Relaxed structures from a DFT study of interstitial Ga near the interface of amorphous HfO2 on amorphous In3GaZn2O8

They can include metastable forms and reference structures, such as a clean host or a free molecule. Learned potentials proposed many of the starting structures, and made any amorphous part.

A periodic cell (Ga11Hf40In30O160Zn20, charge +3), relaxed in r2SCAN:
261
Lattice="11 0 0 0 11 0 0 0 26.6804" pbc="T T T"
O 7.891 1.341 0.18
In 1.747 9.265 0.17
O 4.59 5.697 0.289
Zn 7.078 3.161 0.453
O 4.173 0.285 0.645
O 3.528 8.3 0.58
Ga 0.897 4.107 0.704
O 10.531 5.485 0.918
In 9.789 1.816 1.018
O 0.355 7.854 1.108
Zn 4.716 2.035 1.265
O 7.166 4.984 1.279
O 6.809 9.82 1.274
In 9.921 9.411 1.766
O 0.904 10.312 1.827
O 1.997 5.137 1.878
O 0.617 2.686 1.95
In 3.727 6.581 1.959
In 4.666 9.74 1.963
Zn 7.202 0.547 2.095
O 8.794 7.548 2.164
O 9.195 0.268 2.444
O 6.434 2.477 2.398
In 8.936 5.301 2.351
Ga 0.758 6.479 2.379
Zn 7.032 8.198 2.419
In 1.832 1.056 2.499
O 3.513 2.287 2.739
O 9.161 3.191 2.762
Zn 6.168 4.347 2.938
O 5.183 7.847 2.882
O 2.161 7.381 3.171
O 3.128 10.5 3.269
Zn 3.015 4.033 3.361
O 4.587 5.21 3.468
O 5.819 10.892 3.53
O 10.536 5.921 3.675
In 1.635 9.197 3.863
O 10.458 9.168 3.913
Zn 7.763 2.454 3.995
Zn 4.327 0.971 4.067
In 10.955 3.486 4.052
O 7.641 5.452 4.062
O 0.643 1.338 4.32
In 9.274 7.477 4.53
O 7.276 8.226 4.535
In 9.914 0.136 4.553
O 1.795 4.095 4.797
In 5.557 6.735 4.751
O 8.011 0.762 4.962
In 6.609 10.026 5.315
O 9.662 3.685 5.618
O 3.456 1.403 5.654
O 6.926 3.135 5.676
O 3.691 6.983 5.733
Ga 7.963 4.706 5.837
O 1.807 9.312 5.909
In 1.509 1.094 6.334
In 2.533 5.304 6.321
O 6.321 5.696 6.337
O 4.727 9.72 6.343
O 10.615 0.041 6.535
O 9.775 7.951 6.479
Ga 3.321 8.515 6.678
Zn 5.42 3.542 6.922
Ga 4.233 0.393 7.035
In 7.59 1.464 7.004
Zn 0.203 9.149 7.019
O 7.452 10.361 7.177
O 8.755 5.317 7.424
O 5.547 1.567 7.46
O 3.823 4.318 7.535
O 0.915 5.568 7.51
In 10.508 3.987 7.671
O 0.823 2.276 7.941
Ga 9.083 7.053 7.909
O 2.682 0.246 7.969
O 9.067 2.347 8.076
Zn 6.311 6.068 8.201
O 2.86 8.072 8.391
In 10.263 0.586 8.59
O 7.492 7.575 8.73
O 6.307 4.092 8.769
O 0.435 9.757 8.869
Zn 1.408 6.73 9.035
In 6.987 9.668 9.081
O 10.348 7.053 9.258
Zn 2.07 1.964 9.411
Zn 5.409 1.326 9.505
In 4.295 4.463 9.614
In 2.551 9.787 9.599
O 4.964 10.393 9.568
O 7.285 1.249 9.672
O 9.001 10.049 9.728
In 7.989 3.393 9.76
O 10.019 4.26 9.794
O 3.95 2.442 9.886
O 5.263 6.412 9.856
O 2.62 5.664 10.248
Ga 10.446 8.805 10.273
O 10.41 1.211 10.532
O 1.267 8.029 10.726
O 2.28 0.47 10.778
Ga 9.778 5.924 10.772
In 6.991 7.075 11.027
In 3.75 7.209 11.103
In 8.489 0.586 11.243
O 1.634 2.976 11.204
O 7.983 5.268 11.155
O 6.612 9.093 11.157
O 9.142 7.671 11.342
In 10.585 3.049 11.592
O 3.511 9.165 11.597
Ga 5.126 10.126 11.559
O 8.477 2.703 11.765
Zn 0.726 0.391 11.869
In 3.548 1.922 11.95
O 4.054 4.088 12.068
In 2.019 4.806 12.114
O 10.77 9.707 12.098
O 5.427 0.888 12.203
O 10.854 5.258 12.172
O 5.377 6.784 12.556
In 1.321 8.363 12.805
Zn 8.054 4.228 12.892
O 8.026 10.696 13.012
In 9.109 8.81 13.118
O 10.815 1.531 13.165
Ga 4.99 5.108 13.243
O 2.588 6.614 13.193
O 2.627 1.006 13.605
O 5.192 9.853 13.67
O 6.398 4.092 13.772
O 10.693 7.52 13.893
O 1.231 3.949 13.958
Zn 5.856 8.051 14.02
O 7.706 7.695 14.067
Hf 6.377 0.39 14.202
O 9.194 4.608 14.402
Hf 10.968 5.601 14.363
Zn 3.383 10.367 14.361
Zn 9.797 0.734 14.673
Hf 1.192 2.054 14.685
O 2.229 8.777 14.704
O 4.338 5.287 14.992
O 5.216 1.916 15.065
Hf 3.169 6.974 15.315
O 8.119 0.345 15.381
O 0.523 10.983 15.384
Zn 8.289 6.706 15.548
O 10.428 2.429 15.668
Hf 5.843 3.873 15.732
O 4.898 7.991 15.714
O 1.5 5.926 15.807
O 2.489 2.364 16.227
O 5.876 10.737 16.183
O 7.506 2.753 16.333
O 10.001 5.937 16.264
Hf 9.24 3.859 16.407
O 7.014 5.389 16.375
O 3.165 10.671 16.35
Hf 1.355 9.732 16.633
Hf 4.371 1.197 16.805
O 7.662 7.914 17.058
Hf 7.853 0.874 17.284
O 4.696 3.407 17.344
O 2.54 7.788 17.297
O 10.849 8.251 17.325
Hf 5.867 8.938 17.259
O 0.162 4.091 17.58
Hf 0.636 6.361 17.61
O 9.584 10.634 17.64
Hf 2.032 3.268 17.915
O 8.647 4.586 18.236
O 5.987 1.263 18.267
O 9.252 2.009 18.275
Hf 7.089 5.974 18.339
Hf 9.107 8.766 18.307
O 5.323 7.287 18.384
O 7.311 10.037 18.51
O 1.391 10.584 18.495
O 3.4 1.837 18.663
O 2.219 5.166 18.684
O 4.633 9.774 18.743
O 0.895 2.069 19.083
Hf 3.526 8.043 19.146
Hf 10.527 0.481 19.254
Hf 5.243 2.949 19.369
Hf 10.089 3.613 19.399
O 6.089 4.726 19.428
O 10.705 5.838 19.496
O 8.38 7.127 19.455
O 1.485 7.689 19.752
Hf 2.63 0.526 20.045
O 10.14 9.353 19.954
Hf 6.254 10.941 20.129
O 6.821 2.189 20.476
Hf 1.569 5.735 20.588
O 3.694 6.596 20.564
O 4.584 1.008 20.724
O 9.888 1.906 20.706
O 8.788 4.416 20.791
O 2.969 9.561 20.76
O 0.758 0.081 20.987
O 0.565 3.962 20.982
O 4.28 3.642 21.056
Hf 9.355 6.298 21.081
O 7.986 10.853 21.099
Hf 0.772 9.006 21.214
O 2.356 1.857 21.638
O 5.852 9.51 21.596
Hf 7.526 3.308 21.908
O 0.151 6.928 21.903
Hf 0.397 2.103 22.002
O 8.047 7.563 22.002
Hf 4.457 5.451 22.057
O 6.476 5.065 22.314
O 2.353 5.597 22.478
Hf 8.071 9.518 22.499
Hf 4.144 2.147 22.586
Hf 4.1 9.18 22.573
O 10.124 9.358 22.775
O 2.041 8.528 22.874
O 4.121 0.107 23.136
O 8.94 5.405 23.127
O 6.216 2.185 23.233
O 4.837 7.25 23.184
O 8.876 2.54 23.27
O 0.446 0.707 23.622
O 4.151 4.058 23.554
Hf 7.284 6.481 23.621
Hf 1.39 6.81 23.731
O 0.447 3.223 23.755
O 7.168 8.511 24.177
O 8.505 10.79 24.308
Hf 9.732 4.106 24.496
O 3.221 1.973 24.554
Hf 10.515 10.239 24.598
Hf 7.51 1.639 24.687
O 4.085 9.202 24.744
O 5.831 5.707 24.929
O 10.946 5.851 24.864
O 2.84 6.246 25.066
Hf 4.04 0.206 25.224
Hf 1.143 1.876 25.201
O 0.495 8.41 25.187
O 6.132 0.13 25.281
O 8.003 3.514 25.402
Hf 4.474 7.361 25.396
Hf 3.953 4.209 25.515
O 8.352 6.346 25.612
O 2.049 10.924 25.652
Hf 7.263 9.564 25.917
O 10.686 0.625 26.142
O 10.651 3.195 26.2
Hf 10.147 7.079 26.232
O 5.262 2.949 26.341
O 2.228 3.471 26.279
O 9.248 9.095 26.347
O 6.197 7.857 26.545
Ga 6.68 6.042 26.566

A periodic cell (Ga11Hf40In30O160Zn20, charge +3), relaxed in r2SCAN:
261
Lattice="11 0 0 0 11 0 0 0 26.6804" pbc="T T T"
O 7.893 1.296 0.09
In 1.655 9.332 0.232
O 4.58 5.72 0.339
Zn 7.069 3.129 0.362
O 4.821 0.062 0.601
O 3.425 8.289 0.622
Ga 0.873 4.114 0.701
O 10.54 5.456 0.928
In 9.766 1.802 0.992
O 0.291 7.886 1.146
Zn 4.727 1.873 1.232
O 7.107 4.935 1.268
O 7.396 9.714 1.355
O 8.732 7.357 1.732
In 9.68 9.423 1.743
O 1.982 5.119 1.907
O 0.728 10.292 1.914
O 0.574 2.711 1.956
In 3.651 6.554 1.995
In 4.598 9.597 2.009
Zn 7.173 0.495 2.087
O 6.429 2.398 2.352
In 8.891 5.29 2.358
Ga 0.714 6.477 2.366
Zn 7.08 8.088 2.408
O 9.203 0.386 2.481
In 1.726 1.044 2.456
O 3.476 2.213 2.641
Zn 5.898 4.207 2.645
O 9.114 3.22 2.781
O 5.216 7.747 2.847
O 2.11 7.384 3.189
O 3.038 10.463 3.154
Zn 2.964 3.947 3.34
O 4.559 5.144 3.482
O 5.771 10.791 3.457
O 10.531 5.915 3.672
In 1.462 9.202 3.782
O 10.249 9.097 3.878
Zn 4.259 0.871 3.998
Zn 7.715 2.457 3.968
In 10.923 3.501 4.051
O 7.832 5.657 4.21
O 0.607 1.329 4.314
In 9.864 0.121 4.548
O 7.281 8.237 4.475
In 5.613 6.665 4.742
In 9.242 7.364 4.673
O 1.791 4.045 4.807
O 7.943 0.748 4.946
In 6.594 10.007 5.287
O 3.433 1.383 5.582
O 6.945 3.146 5.657
O 9.689 3.679 5.662
O 3.72 6.958 5.689
O 1.76 9.298 5.819
Ga 8.001 4.691 5.873
In 1.484 1.107 6.306
In 2.541 5.294 6.301
O 4.691 9.729 6.268
O 6.309 5.647 6.369
O 10.591 0.035 6.525
O 9.778 7.96 6.555
Ga 3.289 8.509 6.582
Zn 5.436 3.571 6.91
Ga 4.217 0.403 6.976
In 7.576 1.449 6.993
Zn 0.227 9.156 7.03
O 7.409 10.345 7.166
O 5.527 1.574 7.429
O 3.814 4.301 7.532
O 8.763 5.315 7.466
O 0.926 5.559 7.502
In 10.521 3.98 7.696
O 2.677 0.244 7.925
O 0.813 2.257 7.945
Ga 9.089 7.045 7.971
O 9.047 2.334 8.08
Zn 6.309 6.064 8.225
O 2.818 8.087 8.301
In 10.256 0.578 8.59
O 6.303 4.081 8.782
O 7.487 7.566 8.758
O 0.444 9.764 8.875
Zn 1.428 6.729 9.021
In 6.983 9.669 9.086
O 10.372 7.034 9.294
Zn 2.071 1.947 9.405
Zn 5.39 1.309 9.47
In 4.287 4.456 9.61
In 2.58 9.775 9.572
O 4.944 10.376 9.571
O 7.265 1.214 9.669
O 9.005 10.033 9.724
In 7.983 3.376 9.767
O 10.018 4.243 9.81
O 3.947 2.434 9.884
O 5.255 6.409 9.874
O 2.619 5.659 10.252
Ga 10.464 8.802 10.281
O 10.4 1.197 10.537
O 1.299 8.035 10.72
O 2.286 0.453 10.764
Ga 9.781 5.911 10.796
In 6.994 7.073 11.041
In 3.75 7.191 11.144
In 8.479 0.567 11.244
O 1.633 2.959 11.208
O 7.984 5.26 11.168
O 6.616 9.095 11.16
O 9.145 7.665 11.354
In 10.581 3.031 11.6
O 3.518 9.156 11.61
Ga 5.126 10.12 11.569
O 8.468 2.687 11.768
Zn 0.733 0.383 11.86
In 3.552 1.909 11.946
O 4.056 4.078 12.073
In 2.019 4.79 12.117
O 10.781 9.697 12.099
O 5.43 0.879 12.215
O 10.857 5.241 12.187
O 5.39 6.773 12.575
In 1.337 8.361 12.806
Zn 8.06 4.216 12.903
O 8.037 10.687 13.024
In 9.122 8.801 13.129
O 10.826 1.519 13.17
O 2.597 6.604 13.193
Ga 4.995 5.093 13.252
O 2.634 0.995 13.606
O 5.202 9.843 13.684
O 6.404 4.083 13.786
O 10.71 7.51 13.895
O 1.243 3.942 13.969
Zn 5.867 8.044 14.038
O 7.719 7.691 14.083
Hf 6.382 0.384 14.213
O 9.2 4.601 14.414
Hf 10.977 5.593 14.377
Zn 3.393 10.36 14.37
Zn 9.805 0.729 14.682
Hf 1.203 2.044 14.691
O 2.24 8.768 14.712
O 4.343 5.28 15.001
O 5.226 1.913 15.08
Hf 3.176 6.968 15.327
O 8.124 0.353 15.39
O 0.532 10.976 15.395
Zn 8.297 6.696 15.561
O 10.441 2.426 15.676
Hf 5.85 3.871 15.748
O 4.905 7.982 15.729
O 1.509 5.921 15.824
O 2.501 2.357 16.233
O 5.882 10.731 16.194
O 10.01 5.932 16.275
O 7.513 2.755 16.35
Hf 9.252 3.853 16.424
O 7.017 5.389 16.392
O 3.175 10.664 16.361
Hf 1.365 9.726 16.645
Hf 4.377 1.194 16.815
O 7.666 7.908 17.069
Hf 7.858 0.875 17.295
O 2.55 7.784 17.311
O 10.857 8.246 17.334
Hf 5.872 8.932 17.272
O 4.699 3.413 17.361
O 0.172 4.091 17.594
Hf 0.645 6.357 17.631
O 9.589 10.637 17.644
Hf 2.044 3.269 17.92
O 8.662 4.589 18.249
O 5.988 1.264 18.278
O 9.261 2.013 18.284
Hf 9.113 8.771 18.309
Hf 7.102 5.971 18.355
O 5.328 7.281 18.403
O 7.314 10.037 18.512
O 1.402 10.576 18.508
O 3.407 1.837 18.674
O 2.225 5.162 18.707
O 4.645 9.769 18.766
O 0.91 2.063 19.079
Hf 3.531 8.035 19.164
Hf 10.536 0.483 19.261
Hf 5.242 2.953 19.387
Hf 10.105 3.611 19.418
O 6.114 4.718 19.453
O 10.713 5.829 19.52
O 8.389 7.135 19.468
O 1.489 7.68 19.765
O 10.15 9.358 19.948
Hf 2.632 0.531 20.055
Hf 6.247 10.943 20.13
O 6.828 2.198 20.475
Hf 1.567 5.726 20.617
O 3.694 6.595 20.591
O 4.586 1.016 20.741
O 9.916 1.898 20.713
O 8.801 4.427 20.8
O 2.975 9.563 20.772
O 0.764 0.08 21.004
O 0.579 3.941 21.008
O 4.293 3.664 21.087
Hf 9.35 6.311 21.104
O 7.987 10.844 21.078
Hf 0.765 9.003 21.218
O 2.36 1.865 21.642
O 5.853 9.526 21.632
Hf 7.5 3.355 21.895
O 0.148 6.921 21.919
Hf 0.407 2.083 22.037
O 8.022 7.56 22.023
Hf 4.44 5.474 22.105
O 6.458 5.103 22.352
O 2.338 5.611 22.517
Hf 8.022 9.519 22.491
Hf 4.139 2.159 22.607
Hf 4.067 9.201 22.589
O 10.112 9.335 22.747
O 2.019 8.534 22.879
O 8.937 5.417 23.141
O 4.119 0.115 23.164
O 6.217 2.227 23.207
O 8.894 2.562 23.215
O 4.781 7.297 23.231
O 4.145 4.071 23.592
O 0.594 0.634 23.696
Hf 7.289 6.495 23.67
O 0.453 3.196 23.778
Hf 1.365 6.83 23.769
O 7.172 8.525 24.219
O 8.525 10.816 24.229
Hf 9.759 4.11 24.486
Hf 7.551 1.642 24.604
O 3.228 1.958 24.557
Hf 10.473 10.195 24.569
O 3.948 9.244 24.792
O 10.901 5.889 24.898
O 5.798 5.78 24.98
O 6.179 0.135 25.094
O 2.817 6.249 25.103
O 0.554 8.455 25.223
Hf 4.12 0.222 25.254
Hf 1.181 1.848 25.266
O 8.015 3.515 25.362
Hf 4.416 7.404 25.433
Hf 3.941 4.242 25.545
O 8.292 6.359 25.631
Hf 7.263 9.623 25.938
O 10.741 0.548 26.145
O 2.293 0.223 26.23
O 10.637 3.15 26.2
O 9.275 9.109 26.185
O 2.209 3.513 26.271
Hf 10.076 7.104 26.306
O 5.21 2.932 26.374
Ga 6.655 6.135 26.628
O 6.116 7.975 26.6

A periodic cell (Ga11Hf40In30O160Zn20, charge +2, net moment 1 μB), relaxed in r2SCAN:
261
Lattice="11 0 0 0 11 0 0 0 26.6804" pbc="T T T"
O 7.889 1.328 0.143
In 1.752 9.261 0.174
O 4.569 5.694 0.283
Zn 7.066 3.141 0.434
O 4.19 0.251 0.631
O 3.528 8.284 0.583
Ga 0.884 4.105 0.704
O 10.541 5.471 0.933
In 9.775 1.815 1.014
O 0.377 7.855 1.108
O 7.14 4.954 1.249
Zn 4.718 2.002 1.258
O 6.833 9.809 1.259
O 8.781 7.462 1.726
In 9.911 9.398 1.757
O 0.895 10.303 1.824
O 0.608 2.669 1.933
O 1.989 5.12 1.892
In 3.723 6.563 1.971
In 4.693 9.708 1.96
Zn 7.213 0.525 2.111
In 8.904 5.323 2.345
O 9.201 0.26 2.437
O 6.429 2.435 2.38
Ga 0.751 6.474 2.375
Zn 7.106 8.147 2.357
In 1.825 1.043 2.494
O 3.509 2.271 2.725
O 9.148 3.201 2.751
Zn 6.143 4.306 2.909
O 5.241 7.807 2.852
O 2.162 7.358 3.187
O 3.141 10.48 3.249
Zn 2.994 4.009 3.363
O 4.567 5.178 3.461
O 5.832 10.857 3.527
O 10.497 5.963 3.674
O 10.45 9.133 3.896
In 1.645 9.187 3.86
Zn 4.343 0.953 4.039
Zn 7.759 2.455 3.991
In 10.938 3.471 4.033
O 7.566 5.395 4.026
O 0.643 1.341 4.316
O 7.396 8.208 4.437
In 9.928 0.114 4.56
In 5.598 6.693 4.708
In 9.374 7.474 4.698
O 1.78 4.062 4.815
O 8.024 0.759 4.959
In 6.654 9.976 5.291
O 3.481 1.408 5.628
O 9.664 3.713 5.617
O 6.934 3.133 5.696
O 3.74 6.953 5.735
Ga 7.966 4.714 5.83
O 1.844 9.26 5.908
In 1.527 1.17 6.323
In 2.548 5.296 6.305
O 6.361 5.729 6.344
O 4.758 9.704 6.339
O 10.664 0.057 6.547
O 9.809 8.041 6.607
Ga 3.364 8.483 6.675
Zn 5.425 3.525 6.924
Ga 4.247 0.383 6.997
In 7.6 1.45 6.99
Zn 0.295 9.188 7.07
O 7.465 10.343 7.172
O 8.784 5.354 7.414
O 5.555 1.552 7.468
O 3.832 4.308 7.535
O 0.933 5.582 7.504
In 10.512 4.008 7.669
O 2.701 0.273 7.953
O 0.834 2.307 7.956
Ga 9.096 7.069 7.971
O 9.067 2.35 8.079
Zn 6.316 6.078 8.204
O 2.889 8.077 8.404
In 10.28 0.595 8.591
O 6.318 4.097 8.774
O 7.497 7.577 8.775
O 0.48 9.783 8.922
Zn 1.427 6.733 9.031
In 7.005 9.685 9.089
O 10.378 7.049 9.3
Zn 2.088 1.978 9.415
Zn 5.408 1.32 9.492
In 4.306 4.466 9.611
In 2.603 9.816 9.591
O 4.961 10.387 9.59
O 7.286 1.22 9.681
O 9.027 10.044 9.733
In 7.994 3.383 9.759
O 10.018 4.265 9.802
O 3.967 2.449 9.903
O 5.264 6.418 9.859
O 2.627 5.654 10.251
Ga 10.478 8.81 10.294
O 10.418 1.215 10.537
O 2.301 0.484 10.786
Ga 9.782 5.926 10.794
O 1.302 8.014 10.75
In 6.994 7.085 11.034
In 3.737 7.226 11.079
In 8.503 0.578 11.249
O 1.638 2.979 11.216
O 7.984 5.274 11.17
O 6.634 9.111 11.173
O 9.15 7.676 11.36
In 10.588 3.051 11.593
O 3.523 9.175 11.619
Ga 5.14 10.13 11.575
O 8.477 2.701 11.766
Zn 0.74 0.394 11.865
In 3.56 1.927 11.962
O 4.055 4.087 12.086
In 2.025 4.809 12.122
O 10.787 9.709 12.108
O 5.439 0.893 12.225
O 10.859 5.256 12.187
O 5.366 6.795 12.554
In 1.332 8.364 12.819
Zn 8.054 4.228 12.895
O 8.05 10.706 13.032
In 9.116 8.811 13.128
O 10.818 1.53 13.164
Ga 4.991 5.121 13.247
O 2.577 6.606 13.221
O 2.629 1.006 13.613
O 5.201 9.856 13.684
O 6.399 4.103 13.779
O 10.698 7.524 13.907
O 1.233 3.947 13.97
Zn 5.853 8.05 14.025
O 7.706 7.698 14.073
Hf 6.379 0.397 14.212
O 9.198 4.607 14.405
Hf 10.974 5.603 14.373
Zn 3.388 10.367 14.368
Zn 9.79 0.73 14.668
Hf 1.187 2.052 14.687
O 2.233 8.78 14.717
O 4.338 5.29 14.999
O 5.213 1.921 15.07
Hf 3.164 6.971 15.324
O 8.115 0.352 15.394
O 0.514 10.976 15.385
Zn 8.288 6.71 15.555
O 10.423 2.425 15.669
Hf 5.838 3.877 15.737
O 4.893 7.992 15.719
O 1.499 5.923 15.824
O 2.482 2.366 16.23
O 5.869 10.742 16.189
O 7.501 2.759 16.335
O 9.998 5.941 16.267
Hf 9.239 3.859 16.407
O 7.004 5.398 16.375
O 3.159 10.676 16.355
Hf 1.351 9.732 16.637
Hf 4.363 1.203 16.81
O 7.652 7.921 17.059
Hf 7.843 0.88 17.294
O 4.684 3.412 17.345
O 2.533 7.794 17.305
O 10.841 8.256 17.33
Hf 5.856 8.942 17.265
O 0.156 4.093 17.579
Hf 0.629 6.367 17.625
O 9.571 10.639 17.645
Hf 2.026 3.275 17.918
O 8.641 4.592 18.229
O 5.976 1.269 18.269
O 9.245 2.017 18.271
Hf 7.083 5.979 18.339
Hf 9.097 8.771 18.312
O 5.313 7.293 18.391
O 7.299 10.041 18.515
O 1.381 10.588 18.494
O 3.39 1.84 18.665
O 2.208 5.17 18.692
O 4.619 9.78 18.743
O 0.889 2.072 19.079
Hf 3.514 8.047 19.157
Hf 10.521 0.485 19.255
Hf 5.231 2.954 19.378
Hf 10.081 3.617 19.4
O 6.079 4.728 19.417
O 10.692 5.839 19.497
O 8.372 7.13 19.453
O 1.47 7.69 19.753
O 10.126 9.36 19.958
Hf 2.618 0.533 20.05
Hf 6.236 10.942 20.136
O 6.809 2.202 20.477
Hf 1.553 5.74 20.604
O 3.678 6.599 20.572
O 4.57 1.017 20.724
O 9.882 1.906 20.7
O 8.769 4.416 20.774
O 2.953 9.564 20.76
O 0.747 0.082 20.987
O 0.55 3.967 20.982
O 4.265 3.653 21.059
Hf 9.34 6.296 21.088
O 7.968 10.86 21.099
Hf 0.759 9.009 21.225
O 2.339 1.865 21.636
O 5.824 9.508 21.579
Hf 7.508 3.327 21.913
O 0.133 6.928 21.903
Hf 0.378 2.105 22.012
O 8.038 7.568 21.994
Hf 4.43 5.459 22.079
O 6.451 5.076 22.309
O 2.326 5.61 22.492
Hf 8.082 9.522 22.495
Hf 4.129 2.151 22.591
Hf 4.082 9.18 22.578
O 10.128 9.358 22.772
O 2.022 8.528 22.877
O 4.109 0.108 23.129
O 8.915 5.401 23.104
O 6.2 2.195 23.222
O 4.829 7.258 23.183
O 8.867 2.548 23.252
O 0.432 0.716 23.62
O 4.127 4.058 23.559
Hf 7.263 6.492 23.621
O 0.431 3.24 23.75
Hf 1.349 6.818 23.764
O 7.166 8.526 24.156
O 8.502 10.803 24.277
O 3.202 1.968 24.545
Hf 9.717 4.126 24.5
Hf 10.509 10.232 24.615
Hf 7.508 1.638 24.668
O 4.062 9.203 24.742
O 5.806 5.708 24.924
O 10.898 5.869 24.891
O 2.813 6.253 25.065
O 6.122 0.129 25.248
Hf 4.027 0.207 25.223
Hf 1.124 1.883 25.197
O 0.482 8.403 25.199
O 7.984 3.517 25.38
Hf 4.452 7.362 25.405
Hf 3.944 4.209 25.524
O 8.32 6.338 25.567
O 2.036 10.924 25.649
Hf 7.257 9.58 25.902
O 10.68 0.634 26.133
O 10.632 3.196 26.189
O 5.242 2.931 26.33
O 2.212 3.477 26.27
Hf 10.08 7.101 26.291
O 9.261 9.148 26.278
O 6.184 7.866 26.51
Ga 6.677 6.049 26.559
